Relaxed structures from a DFT study of these cases:
- a 2-atom Fe cluster on α-cristobalite SiO2(101) with 4.9 single silanols per nm²
- a single Fe adatom on α-cristobalite SiO2(101) with 4.9 single silanols per nm²
- a 3-atom Fe cluster on α-cristobalite SiO2(101) with 4.9 single silanols per nm²
- a 4-atom Fe cluster on α-cristobalite SiO2(101) with 4.9 single silanols per nm²
- a 5-atom Fe cluster on α-cristobalite SiO2(101) with 4.9 single silanols per nm²
- a 6-atom Fe cluster on α-cristobalite SiO2(101) with 4.9 single silanols per nm²

They can include metastable forms and reference structures, such as a clean host or a free molecule. Learned potentials proposed many of the starting structures, and made any amorphous part.

A slab (Fe2H16O64Si32, net moment 6 μB), relaxed in rev-vdW-DF2 with the first 40 atoms held:
114
Lattice="12.8567 0 0 -2.0524 12.6918 0 0 0 26.8" pbc="T T F"
H 7.08 2.814 2
H 3.353 5.987 2
H -0.375 9.16 2
H 8.755 12.333 2
H 1.73 0.184 2.474
H 10.859 3.357 2.474
H 7.132 6.53 2.474
H 3.405 9.703 2.474
O 5.86 1.102 3.332
O 2.133 4.275 3.332
O 11.262 7.448 3.332
O 7.535 10.621 3.332
Si 6.589 2.542 3.355
Si 2.862 5.715 3.355
Si -0.866 8.888 3.355
Si 8.264 12.061 3.355
Si 2.254 0.294 3.843
O 9.267 0.518 3.774
Si 11.383 3.467 3.843
O 5.539 3.691 3.774
Si 7.656 6.64 3.843
O 1.812 6.864 3.774
Si 3.929 9.813 3.843
O 10.941 10.037 3.774
O 0 2.816 3.898
O 9.129 5.989 3.898
O 5.402 9.162 3.898
O 1.675 12.335 3.898
Si 5.232 0.017 4.345
O 2.383 1.84 4.29
Si 1.505 3.19 4.345
O 11.512 5.013 4.29
Si 10.634 6.363 4.345
O 7.785 8.186 4.29
Si 6.907 9.536 4.345
O 4.058 11.359 4.29
O 7.806 2.578 4.414
O 4.078 5.75 4.414
O 0.351 8.923 4.414
O 9.48 12.096 4.414
Si 9.105 1.717 4.861
O 10.417 2.673 4.889
Si 5.381 4.887 4.866
O 6.685 5.853 4.89
Si 1.654 8.059 4.877
O 2.959 9.024 4.891
Si 10.774 11.235 4.872
O -0.766 12.188 4.894
O 5.28 0.641 5.846
O 10.682 7.032 5.823
O 6.891 10.188 5.837
O 1.54 3.802 5.855
O 8.873 1.129 6.35
O 5.203 4.273 6.362
O 1.486 7.464 6.384
O 10.51 10.676 6.378
O 9.237 5.333 7.219
Si 4.628 0.434 7.313
O 0.13 2.133 7.35
Si 0.909 3.564 7.33
Si 10.007 6.765 7.269
Si 6.254 10 7.318
O 1.714 11.737 7.317
O 5.454 8.576 7.351
O 3.608 1.672 7.603
O 8.956 7.955 7.605
O -0.123 4.776 7.658
O 5.254 11.213 7.696
Si 9.424 1.346 7.865
Si 5.742 4.516 7.882
Si 1.962 7.691 7.934
Si 11.045 10.817 7.91
O 10.876 0.626 8.015
O -0.334 10.156 8.007
O 7.21 3.872 8.13
O 9.651 2.92 8.216
O 5.881 6.104 8.189
O 3.437 7.059 8.211
O 2.079 9.278 8.268
Si 12.389 1.059 8.414
Si 8.765 4.272 8.371
O 11.164 6.792 8.413
Si 4.995 7.442 8.419
O 7.462 10.004 8.408
Si 1.179 10.616 8.362
O -1.654 12.37 8.385
O 5.748 0.439 8.484
O 2.072 3.596 8.474
Si 3.435 2.763 8.798
Si -0.374 5.918 8.796
Si 8.727 9.065 8.776
O 8.366 0.685 8.884
O 4.69 3.795 8.894
O 0.905 6.916 8.897
O 10.046 10.01 8.914
Si 5.067 12.325 8.898
O 8.979 4.951 9.849
O 12.495 1.792 9.88
O 1.281 11.21 9.912
O 5.287 7.957 9.971
H 1.18 12.176 10.041
O 3.284 1.931 10.208
H 9.898 4.925 10.188
O -0.769 5.211 10.225
H 6.241 8.091 10.191
O 8.288 8.313 10.173
H 8.692 7.446 10.361
O 5.029 11.735 10.39
H -0.307 4.385 10.451
H 12.303 1.254 10.664
H 4.37 11.023 10.698
H 3.85 2.201 10.946
Fe 3.92 8.821 11.415
Fe 2.345 10.08 11.503

A slab (Fe2H16O64Si32, net moment 6 μB), relaxed in PBEsol with the first 40 atoms held:
114
Lattice="12.8567 0 0 -2.0524 12.6918 0 0 0 26.8" pbc="T T F"
H 7.08 2.814 2
H 3.353 5.987 2
H -0.375 9.16 2
H 8.755 12.333 2
H 1.73 0.184 2.474
H 10.859 3.357 2.474
H 7.132 6.53 2.474
H 3.405 9.703 2.474
O 5.86 1.102 3.332
O 2.133 4.275 3.332
O 11.262 7.448 3.332
O 7.535 10.621 3.332
Si 6.589 2.542 3.355
Si 2.862 5.715 3.355
Si -0.866 8.888 3.355
Si 8.264 12.061 3.355
Si 2.254 0.294 3.843
O 9.267 0.518 3.774
Si 11.383 3.467 3.843
O 5.539 3.691 3.774
Si 7.656 6.64 3.843
O 1.812 6.864 3.774
Si 3.929 9.813 3.843
O 10.941 10.037 3.774
O 0 2.816 3.898
O 9.129 5.989 3.898
O 5.402 9.162 3.898
O 1.675 12.335 3.898
Si 5.232 0.017 4.345
O 2.383 1.84 4.29
Si 1.505 3.19 4.345
O 11.512 5.013 4.29
Si 10.634 6.363 4.345
O 7.785 8.186 4.29
Si 6.907 9.536 4.345
O 4.058 11.359 4.29
O 7.806 2.578 4.414
O 4.078 5.75 4.414
O 0.351 8.923 4.414
O 9.48 12.096 4.414
Si 9.111 1.721 4.863
O 10.414 2.68 4.88
Si 5.38 4.89 4.871
O 6.684 5.85 4.88
Si 1.652 8.066 4.873
O 2.963 9.018 4.88
Si 10.778 11.235 4.869
O -0.769 12.19 4.88
O 5.273 0.632 5.842
O 1.528 3.828 5.834
O 10.663 7.012 5.826
O 6.907 10.167 5.838
O 8.943 1.163 6.379
O 5.196 4.33 6.388
O 1.455 7.538 6.399
O 10.539 10.677 6.375
O 9.141 5.368 7.221
Si 4.577 0.39 7.282
O 0.085 2.143 7.261
Si 0.86 3.573 7.284
Si 9.961 6.772 7.259
O 5.447 8.533 7.316
Si 6.251 9.952 7.297
O 1.721 11.672 7.263
O 3.562 1.623 7.565
O -0.171 4.783 7.609
O 8.945 7.993 7.573
O 5.242 11.176 7.63
Si 9.407 1.414 7.92
Si 5.638 4.521 7.946
Si 11.033 10.854 7.918
Si 1.882 7.737 7.961
O -0.35 10.22 8.098
O 10.864 0.79 8.233
O 7.122 3.944 8.231
O 3.36 7.115 8.222
O 9.526 2.986 8.29
O 5.732 6.095 8.344
O -1.694 12.416 8.333
O 5.726 0.436 8.437
Si 12.43 1.136 8.444
O 2.022 3.61 8.419
Si 8.675 4.357 8.416
O 11.11 6.779 8.405
Si 4.91 7.48 8.434
O 2.02 9.293 8.402
O 7.419 9.989 8.419
Si 1.166 10.687 8.45
Si 3.323 2.696 8.764
Si -0.431 5.896 8.767
Si 8.713 9.074 8.767
Si 5.034 12.312 8.771
O 8.323 0.659 8.864
O 4.598 3.702 8.888
O 0.833 6.908 8.885
O 10.001 10.054 8.893
O -0.142 1.848 9.891
O 8.954 5.083 9.859
O 5.155 8.159 9.932
O 1.332 11.473 9.861
O 2.946 1.894 10.14
H 9.894 5.051 10.147
O 8.287 8.29 10.143
H 3.211 0.947 10.183
H 0.799 1.813 10.177
O 12.021 5.151 10.169
H 8.623 7.377 10.25
H 6.102 8.217 10.207
O 4.897 11.494 10.191
H -0.479 4.253 10.308
H 1.908 10.969 10.58
Fe 3.87 9.628 10.798
H 4.484 11.905 10.983
Fe 2.671 9.929 12.394

A slab (Fe2H16O64Si32, net moment 6 μB), relaxed in rev-vdW-DF2 with the first 40 atoms held:
114
Lattice="12.8567 0 0 -2.0524 12.6918 0 0 0 26.8" pbc="T T F"
H 7.08 2.814 2
H 3.353 5.987 2
H -0.375 9.16 2
H 8.755 12.333 2
H 1.73 0.184 2.474
H 10.859 3.357 2.474
H 7.132 6.53 2.474
H 3.405 9.703 2.474
O 5.86 1.102 3.332
O 2.133 4.275 3.332
O 11.262 7.448 3.332
O 7.535 10.621 3.332
Si 6.589 2.542 3.355
Si 2.862 5.715 3.355
Si -0.866 8.888 3.355
Si 8.264 12.061 3.355
Si 2.254 0.294 3.843
O 9.267 0.518 3.774
Si 11.383 3.467 3.843
O 5.539 3.691 3.774
Si 7.656 6.64 3.843
O 1.812 6.864 3.774
Si 3.929 9.813 3.843
O 10.941 10.037 3.774
O 0 2.816 3.898
O 9.129 5.989 3.898
O 5.402 9.162 3.898
O 1.675 12.335 3.898
Si 5.232 0.017 4.345
O 2.383 1.84 4.29
Si 1.505 3.19 4.345
O 11.512 5.013 4.29
Si 10.634 6.363 4.345
O 7.785 8.186 4.29
Si 6.907 9.536 4.345
O 4.058 11.359 4.29
O 7.806 2.578 4.414
O 4.078 5.75 4.414
O 0.351 8.923 4.414
O 9.48 12.096 4.414
Si 9.109 1.717 4.867
O 10.415 2.679 4.89
Si 5.378 4.887 4.875
O 6.686 5.85 4.891
Si 1.652 8.063 4.876
O 2.964 9.019 4.891
Si 10.777 11.232 4.872
O -0.767 12.19 4.891
O 5.277 0.648 5.841
O 1.526 3.831 5.84
O 10.658 7.016 5.832
O 6.91 10.188 5.834
O 8.922 1.131 6.372
O 5.181 4.307 6.385
O 1.454 7.504 6.392
O 10.529 10.646 6.367
O 9.181 5.341 7.245
Si 4.582 0.397 7.283
O 0.095 2.141 7.281
Si 0.865 3.578 7.298
Si 9.973 6.765 7.276
O 5.492 8.502 7.292
Si 6.26 9.944 7.294
O 1.732 11.672 7.25
O 3.558 1.622 7.585
O -0.171 4.785 7.637
O 8.937 7.971 7.609
O 5.215 11.136 7.653
Si 9.428 1.359 7.906
Si 5.669 4.486 7.933
Si 1.926 7.708 7.944
Si 11.067 10.821 7.898
O -0.319 10.158 8.041
O 10.887 0.702 8.164
O 7.151 3.868 8.167
O 3.405 7.065 8.176
O 9.578 2.933 8.275
O 5.802 6.063 8.326
O -1.627 12.39 8.292
O 5.734 0.435 8.443
Si 12.443 1.084 8.425
O 2.03 3.615 8.438
Si 8.699 4.292 8.405
O 11.129 6.792 8.421
Si 4.957 7.44 8.408
O 2.085 9.275 8.355
O 7.434 10 8.415
Si 1.192 10.645 8.411
Si 3.335 2.703 8.786
Si -0.408 5.915 8.791
Si 8.726 9.086 8.783
Si 5.034 12.291 8.784
O 8.347 0.616 8.869
O 4.623 3.698 8.899
O 0.875 6.91 8.893
O 10.034 10.045 8.897
O 1.322 11.414 9.841
O -0.198 1.749 9.907
O 8.917 4.98 9.879
O 5.174 8.125 9.909
H 3.259 0.975 10.239
O 2.985 1.913 10.179
H 9.833 4.94 10.221
O -0.8 5.206 10.219
H 6.109 8.175 10.216
O 8.294 8.351 10.188
O 4.878 11.483 10.217
H 0.716 1.702 10.252
H 8.698 7.489 10.392
H -0.341 4.384 10.46
H 1.822 10.897 10.578
Fe 3.847 9.554 10.876
H 4.626 11.963 11.028
Fe 2.559 9.668 12.44

A slab (Fe3H16O64Si32, net moment 10 μB), relaxed in r2SCAN+rVV10 with the first 40 atoms held:
115
Lattice="12.8567 0 0 -2.0524 12.6918 0 0 0 26.8" pbc="T T F"
H 7.08 2.814 2
H 3.353 5.987 2
H -0.375 9.16 2
H 8.755 12.333 2
H 1.73 0.184 2.474
H 10.859 3.357 2.474
H 7.132 6.53 2.474
H 3.405 9.703 2.474
O 5.86 1.102 3.332
O 2.133 4.275 3.332
O 11.262 7.448 3.332
O 7.535 10.621 3.332
Si 6.589 2.542 3.355
Si 2.862 5.715 3.355
Si -0.866 8.888 3.355
Si 8.264 12.061 3.355
Si 2.254 0.294 3.843
O 9.267 0.518 3.774
Si 11.383 3.467 3.843
O 5.539 3.691 3.774
Si 7.656 6.64 3.843
O 1.812 6.864 3.774
Si 3.929 9.813 3.843
O 10.941 10.037 3.774
O 0 2.816 3.898
O 9.129 5.989 3.898
O 5.402 9.162 3.898
O 1.675 12.335 3.898
Si 5.232 0.017 4.345
O 2.383 1.84 4.29
Si 1.505 3.19 4.345
O 11.512 5.013 4.29
Si 10.634 6.363 4.345
O 7.785 8.186 4.29
Si 6.907 9.536 4.345
O 4.058 11.359 4.29
O 7.806 2.578 4.414
O 4.078 5.75 4.414
O 0.351 8.923 4.414
O 9.48 12.096 4.414
Si 9.101 1.716 4.85
Si 5.38 4.896 4.842
O 10.407 2.671 4.869
O 6.684 5.847 4.867
Si 1.648 8.064 4.855
O 2.953 9.018 4.865
Si 10.78 11.237 4.854
O -0.776 12.197 4.865
O 5.245 0.665 5.827
O 1.533 3.797 5.845
O 10.645 7.005 5.825
O 6.961 10.18 5.821
O 8.871 1.121 6.333
O 5.192 4.315 6.334
O 1.439 7.487 6.35
O 10.605 10.66 6.351
O 5.516 8.52 7.231
O 1.829 11.631 7.244
Si 4.633 0.369 7.287
O 0.079 2.164 7.304
Si 0.892 3.561 7.305
Si 10.058 6.785 7.308
Si 6.317 9.923 7.275
O 9.356 5.324 7.362
O 5.293 11.127 7.605
O 3.578 1.537 7.687
O -0.094 4.783 7.661
O 9.004 7.947 7.667
Si 9.411 1.276 7.849
Si 5.754 4.549 7.833
Si 2 7.658 7.863
Si -1.74 10.849 7.878
O 10.877 0.612 7.984
O 7.221 3.893 7.983
O 3.471 7.011 7.986
O -0.263 10.234 8.079
O 9.582 2.839 8.233
O 5.874 6.105 8.213
Si 12.385 1.062 8.35
Si 4.988 7.455 8.333
O 2.125 9.218 8.266
O -1.627 12.415 8.276
O 5.808 0.418 8.392
O 2.066 3.53 8.428
Si 8.751 4.21 8.355
O 11.272 6.85 8.37
O 7.476 9.93 8.399
Si 1.281 10.591 8.371
Si 3.432 2.741 8.746
O 4.694 3.756 8.774
Si -0.316 5.941 8.778
Si 8.802 9.091 8.812
O 10.081 10.082 8.844
Si 5.06 12.228 8.771
O 8.394 0.524 8.853
O 1 6.872 8.864
O 12.507 1.766 9.816
O 5.171 8.196 9.765
O 1.452 11.275 9.838
O 8.866 4.762 9.913
H 9.739 5.078 10.201
O -0.743 5.276 10.2
H 2.341 11.253 10.216
O 4.707 11.494 10.175
O 3.498 2.232 10.307
O 8.671 8.456 10.288
H 5.078 10.617 10.326
H 3.229 1.336 10.536
H -0.24 4.52 10.515
H 7.879 7.958 10.52
H 12.247 1.25 10.582
H 5.133 7.627 10.572
Fe 5.267 3.505 11.057
Fe 7.291 4.362 11.307
Fe 5.499 5.591 11.926

A slab (Fe3H16O64Si32, net moment 10 μB), relaxed in r2SCAN+rVV10 with the first 40 atoms held:
115
Lattice="12.8567 0 0 -2.0524 12.6918 0 0 0 26.8" pbc="T T F"
H 7.08 2.814 2
H 3.353 5.987 2
H -0.375 9.16 2
H 8.755 12.333 2
H 1.73 0.184 2.474
H 10.859 3.357 2.474
H 7.132 6.53 2.474
H 3.405 9.703 2.474
O 5.86 1.102 3.332
O 2.133 4.275 3.332
O 11.262 7.448 3.332
O 7.535 10.621 3.332
Si 6.589 2.542 3.355
Si 2.862 5.715 3.355
Si -0.866 8.888 3.355
Si 8.264 12.061 3.355
Si 2.254 0.294 3.843
O 9.267 0.518 3.774
Si 11.383 3.467 3.843
O 5.539 3.691 3.774
Si 7.656 6.64 3.843
O 1.812 6.864 3.774
Si 3.929 9.813 3.843
O 10.941 10.037 3.774
O 0 2.816 3.898
O 9.129 5.989 3.898
O 5.402 9.162 3.898
O 1.675 12.335 3.898
Si 5.232 0.017 4.345
O 2.383 1.84 4.29
Si 1.505 3.19 4.345
O 11.512 5.013 4.29
Si 10.634 6.363 4.345
O 7.785 8.186 4.29
Si 6.907 9.536 4.345
O 4.058 11.359 4.29
O 7.806 2.578 4.414
O 4.078 5.75 4.414
O 0.351 8.923 4.414
O 9.48 12.096 4.414
Si 1.644 8.061 4.849
Si 9.106 1.72 4.858
O 10.411 2.673 4.867
Si 5.378 4.894 4.857
O 6.682 5.849 4.865
O 2.95 9.018 4.87
Si 10.781 11.237 4.854
O -0.772 12.193 4.868
O 5.239 0.663 5.823
O 1.542 3.832 5.823
O 10.699 7.021 5.811
O 6.894 10.156 5.84
O 1.392 7.456 6.322
O 8.926 1.169 6.372
O 5.196 4.334 6.362
O 10.602 10.664 6.355
O 0.165 2.106 7.233
O 9.265 5.316 7.185
Si 10.041 6.737 7.247
Si 4.629 0.427 7.292
Si 0.894 3.552 7.269
Si 6.315 9.915 7.33
O 1.86 11.667 7.333
O 5.509 8.521 7.384
O -0.162 4.721 7.623
O 9.004 7.923 7.588
O 3.588 1.6 7.663
O 5.333 11.145 7.726
Si 1.957 7.602 7.83
Si 9.458 1.381 7.893
Si 5.705 4.544 7.889
O 3.425 6.952 7.926
Si -1.725 10.834 7.878
O 10.923 0.744 8.088
O 7.184 3.923 8.086
O -0.244 10.216 8.066
O 2.108 9.165 8.224
O 9.577 2.943 8.29
Si 8.723 4.312 8.343
O 5.819 6.096 8.314
O -1.62 12.388 8.301
O 5.836 0.495 8.366
Si 12.471 1.088 8.378
O 2.058 3.606 8.392
O 11.195 6.752 8.377
Si 4.894 7.428 8.425
O 7.547 9.922 8.378
Si 1.304 10.552 8.359
Si 8.846 9.046 8.746
Si 3.384 2.768 8.775
O 4.68 3.728 8.842
Si -0.361 5.866 8.754
O 0.935 6.834 8.826
O 10.139 10.001 8.841
Si 5.097 12.344 8.779
O 8.423 0.621 8.881
O -0.188 1.799 9.829
O 8.906 5.072 9.781
O 1.597 11.181 9.848
O 4.76 7.999 9.918
H 8.586 7.224 10.057
O 3.031 2.13 10.231
H 9.783 4.998 10.184
O -0.732 5.182 10.182
O 8.662 8.19 10.152
H 0.669 1.676 10.255
H 3.8 11.437 10.327
O 4.723 11.74 10.278
H -0.337 4.329 10.389
H 5.459 8.513 10.401
H 1.241 10.695 10.597
H 3.708 1.628 10.691
Fe 6.057 10.753 11.551
Fe 7.604 9.216 11.655
Fe 8.216 11.41 11.696

A slab (Fe3H16O64Si32, net moment 10 μB), relaxed in r2SCAN+rVV10 with the first 40 atoms held:
115
Lattice="12.8567 0 0 -2.0524 12.6918 0 0 0 26.8" pbc="T T F"
H 7.08 2.814 2
H 3.353 5.987 2
H -0.375 9.16 2
H 8.755 12.333 2
H 1.73 0.184 2.474
H 10.859 3.357 2.474
H 7.132 6.53 2.474
H 3.405 9.703 2.474
O 5.86 1.102 3.332
O 2.133 4.275 3.332
O 11.262 7.448 3.332
O 7.535 10.621 3.332
Si 6.589 2.542 3.355
Si 2.862 5.715 3.355
Si -0.866 8.888 3.355
Si 8.264 12.061 3.355
Si 2.254 0.294 3.843
O 9.267 0.518 3.774
Si 11.383 3.467 3.843
O 5.539 3.691 3.774
Si 7.656 6.64 3.843
O 1.812 6.864 3.774
Si 3.929 9.813 3.843
O 10.941 10.037 3.774
O 0 2.816 3.898
O 9.129 5.989 3.898
O 5.402 9.162 3.898
O 1.675 12.335 3.898
Si 5.232 0.017 4.345
O 2.383 1.84 4.29
Si 1.505 3.19 4.345
O 11.512 5.013 4.29
Si 10.634 6.363 4.345
O 7.785 8.186 4.29
Si 6.907 9.536 4.345
O 4.058 11.359 4.29
O 7.806 2.578 4.414
O 4.078 5.75 4.414
O 0.351 8.923 4.414
O 9.48 12.096 4.414
Si 9.103 1.719 4.847
O 10.41 2.669 4.868
Si 5.379 4.893 4.856
O 6.683 5.847 4.866
Si 1.65 8.069 4.861
O 2.958 9.018 4.864
Si 10.773 11.236 4.851
O -0.776 12.188 4.869
O 5.26 0.646 5.831
O 1.534 3.792 5.845
O 10.668 7 5.826
O 6.959 10.183 5.818
O 8.874 1.136 6.336
O 10.516 10.657 6.335
O 5.198 4.339 6.366
O 1.463 7.542 6.38
O 9.3 5.258 7.229
O 5.559 8.437 7.188
O 1.778 11.614 7.2
Si 4.614 0.334 7.276
O 0.119 2.122 7.309
Si 0.912 3.535 7.311
Si 10.031 6.703 7.275
Si 6.313 9.869 7.254
O 8.974 7.867 7.64
O 5.253 11.034 7.611
O 3.603 1.538 7.658
O -0.093 4.745 7.668
Si 9.412 1.293 7.852
Si 5.713 4.517 7.894
Si 1.955 7.724 7.918
O -0.319 10.163 7.938
Si 11.062 10.796 7.852
O 10.878 0.635 7.992
O 7.191 3.909 8.09
O 3.439 7.118 8.102
O 9.549 2.842 8.282
O 5.8 6.071 8.332
O -1.671 12.349 8.295
O 5.792 0.313 8.386
Si 12.399 1.035 8.36
O 2.092 3.529 8.421
Si 8.743 4.24 8.371
O 11.201 6.745 8.391
Si 4.987 7.464 8.36
O 2.051 9.271 8.386
O 7.469 9.903 8.38
Si 1.172 10.633 8.356
Si 5.078 12.184 8.731
O 8.39 0.489 8.818
Si 3.433 2.696 8.774
O 4.685 3.704 8.843
Si -0.337 5.897 8.783
Si 8.766 9.017 8.765
O 10.058 9.988 8.832
O 0.938 6.886 8.856
O 1.134 11.468 9.733
O 12.554 1.736 9.822
O 8.95 4.932 9.829
O 5.185 8.241 9.787
H 4.869 10.429 10.146
H 9.837 4.864 10.208
O -0.702 5.224 10.219
H 6.062 8.165 10.188
O 8.387 8.344 10.197
O 4.928 11.4 10.184
H 2.914 1.104 10.26
O 3.287 2.003 10.257
H 8.798 7.504 10.426
H -0.177 4.473 10.512
H 1.754 11.395 10.505
H 12.432 1.191 10.603
Fe 3.947 12.4 11.709
Fe 4.735 1.484 11.851
Fe 2 12.197 12.799

A slab (Fe3H16O64Si32, net moment 10 μB), relaxed in r2SCAN+rVV10 with the first 40 atoms held:
115
Lattice="12.8567 0 0 -2.0524 12.6918 0 0 0 26.8" pbc="T T F"
H 7.08 2.814 2
H 3.353 5.987 2
H -0.375 9.16 2
H 8.755 12.333 2
H 1.73 0.184 2.474
H 10.859 3.357 2.474
H 7.132 6.53 2.474
H 3.405 9.703 2.474
O 5.86 1.102 3.332
O 2.133 4.275 3.332
O 11.262 7.448 3.332
O 7.535 10.621 3.332
Si 6.589 2.542 3.355
Si 2.862 5.715 3.355
Si -0.866 8.888 3.355
Si 8.264 12.061 3.355
Si 2.254 0.294 3.843
O 9.267 0.518 3.774
Si 11.383 3.467 3.843
O 5.539 3.691 3.774
Si 7.656 6.64 3.843
O 1.812 6.864 3.774
Si 3.929 9.813 3.843
O 10.941 10.037 3.774
O 0 2.816 3.898
O 9.129 5.989 3.898
O 5.402 9.162 3.898
O 1.675 12.335 3.898
Si 5.232 0.017 4.345
O 2.383 1.84 4.29
Si 1.505 3.19 4.345
O 11.512 5.013 4.29
Si 10.634 6.363 4.345
O 7.785 8.186 4.29
Si 6.907 9.536 4.345
O 4.058 11.359 4.29
O 7.806 2.578 4.414
O 4.078 5.75 4.414
O 0.351 8.923 4.414
O 9.48 12.096 4.414
Si 1.648 8.064 4.848
Si 9.105 1.718 4.857
O 10.407 2.675 4.863
Si 5.378 4.891 4.851
O 6.677 5.851 4.865
O 2.955 9.015 4.866
Si 10.783 11.239 4.852
O -0.774 12.196 4.864
O 5.249 0.674 5.814
O 1.529 3.837 5.821
O 10.662 7.006 5.823
O 6.901 10.164 5.835
O 5.191 4.313 6.348
O 1.427 7.478 6.336
O 8.922 1.15 6.359
O 10.616 10.664 6.354
O 0.07 2.181 7.236
O 9.188 5.359 7.235
Si 4.6 0.433 7.267
Si 0.858 3.594 7.263
Si 9.993 6.761 7.265
O 5.469 8.562 7.343
Si 6.258 9.979 7.3
O 1.798 11.688 7.257
O 3.559 1.626 7.599
O -0.158 4.806 7.595
O 8.987 7.983 7.598
O 5.269 11.197 7.649
Si 9.405 1.368 7.894
Si 5.668 4.517 7.882
Si 1.923 7.68 7.861
Si -1.736 10.89 7.88
O 10.877 0.751 8.127
O 7.143 3.919 8.124
O 3.388 7.022 8.055
O -0.268 10.283 8.134
O 9.534 2.941 8.247
O 2.09 9.24 8.227
O -1.644 12.456 8.247
O 5.775 6.089 8.253
O 5.77 0.5 8.373
Si 12.421 1.135 8.375
O 2.018 3.616 8.391
Si 8.687 4.307 8.373
O 11.146 6.781 8.398
Si 4.912 7.442 8.359
O 7.461 9.987 8.39
Si 1.288 10.636 8.387
Si 3.337 2.749 8.748
Si 8.79 9.133 8.711
O 4.614 3.741 8.83
Si -0.389 5.916 8.754
O 0.881 6.917 8.835
O 10.07 10.096 8.829
Si 5.018 12.323 8.805
O 8.359 0.611 8.863
O -0.21 1.812 9.838
O 8.9 4.998 9.832
O 5.092 8.109 9.851
O 1.531 11.272 9.859
H 0.682 1.733 10.203
O 2.981 2.055 10.174
H 9.778 4.902 10.222
O -0.733 5.199 10.171
O 8.435 8.424 10.157
H 2.446 11.267 10.183
O 4.59 11.662 10.211
H -0.315 4.354 10.367
H 8.794 7.555 10.374
H 3.49 1.288 10.453
H 4.749 7.65 10.636
H 5.228 11.118 10.761
Fe 6.645 8.974 11.157
Fe 6.431 10.515 12.75
Fe 6.214 8.287 13.243

A slab (Fe3H16O64Si32, net moment 10 μB), relaxed in r2SCAN+rVV10 with the first 40 atoms held:
115
Lattice="12.8567 0 0 -2.0524 12.6918 0 0 0 26.8" pbc="T T F"
H 7.08 2.814 2
H 3.353 5.987 2
H -0.375 9.16 2
H 8.755 12.333 2
H 1.73 0.184 2.474
H 10.859 3.357 2.474
H 7.132 6.53 2.474
H 3.405 9.703 2.474
O 5.86 1.102 3.332
O 2.133 4.275 3.332
O 11.262 7.448 3.332
O 7.535 10.621 3.332
Si 6.589 2.542 3.355
Si 2.862 5.715 3.355
Si -0.866 8.888 3.355
Si 8.264 12.061 3.355
Si 2.254 0.294 3.843
O 9.267 0.518 3.774
Si 11.383 3.467 3.843
O 5.539 3.691 3.774
Si 7.656 6.64 3.843
O 1.812 6.864 3.774
Si 3.929 9.813 3.843
O 10.941 10.037 3.774
O 0 2.816 3.898
O 9.129 5.989 3.898
O 5.402 9.162 3.898
O 1.675 12.335 3.898
Si 5.232 0.017 4.345
O 2.383 1.84 4.29
Si 1.505 3.19 4.345
O 11.512 5.013 4.29
Si 10.634 6.363 4.345
O 7.785 8.186 4.29
Si 6.907 9.536 4.345
O 4.058 11.359 4.29
O 7.806 2.578 4.414
O 4.078 5.75 4.414
O 0.351 8.923 4.414
O 9.48 12.096 4.414
Si 5.381 4.893 4.848
Si 9.101 1.717 4.853
O 10.408 2.668 4.867
O 6.68 5.853 4.863
Si 1.651 8.063 4.851
O 2.95 9.024 4.867
Si 10.779 11.24 4.852
O -0.771 12.19 4.868
O 5.221 0.663 5.826
O 1.537 3.797 5.841
O 10.662 7.005 5.825
O 6.939 10.186 5.82
O 8.864 1.136 6.341
O 5.213 4.31 6.34
O 1.464 7.48 6.348
O 10.586 10.672 6.354
O 9.272 5.289 7.237
O 5.457 8.523 7.203
Si 4.588 0.458 7.292
O 0.07 2.162 7.288
Si 0.887 3.562 7.301
Si 10.012 6.729 7.273
Si 6.258 9.929 7.255
O 1.755 11.717 7.301
O -0.121 4.789 7.611
O 8.965 7.911 7.619
O 5.243 11.135 7.594
O 3.578 1.65 7.67
Si 9.395 1.301 7.864
Si 5.714 4.545 7.864
Si 1.96 7.672 7.878
Si 11.047 10.857 7.893
O 10.863 0.645 7.994
O 7.179 3.912 8.106
O 3.434 7.07 8.113
O -0.326 10.239 8.121
O 5.852 6.119 8.207
O 2.076 9.253 8.235
O 9.542 2.859 8.265
Si 4.98 7.468 8.346
Si 1.22 10.603 8.332
O -1.666 12.416 8.31
O 5.779 0.456 8.381
Si 12.37 1.096 8.376
O 2.031 3.58 8.442
Si 8.731 4.253 8.371
O 11.179 6.774 8.395
O 7.414 9.918 8.387
Si 8.73 9.049 8.749
Si 5.018 12.253 8.747
O 8.37 0.518 8.847
Si 3.399 2.791 8.831
O 4.646 3.819 8.816
Si -0.359 5.907 8.759
O 0.911 6.912 8.842
O 10.005 10.045 8.82
O 12.492 1.803 9.828
O 8.95 4.933 9.835
O 5.192 8.151 9.81
O 1.381 11.225 9.873
O 4.604 11.526 10.146
H 9.843 4.867 10.198
O -0.705 5.197 10.181
H 6.085 8.086 10.176
O 8.377 8.357 10.179
H 2.285 11.437 10.165
O 3.377 2.182 10.314
H 4.994 10.667 10.341
H -0.259 4.368 10.388
H 8.806 7.521 10.393
H -0.146 1.22 10.593
H 2.628 1.668 10.691
Fe -0.186 11.992 10.945
Fe 10.726 11.591 11.961
Fe 1.257 0.661 12.576
